1. Pt5Ga2 (space group Pnma): DFT-r2SCAN mean Bader charge (Pt) -0.39 e, mean Bader charge (Ga) 0.98 e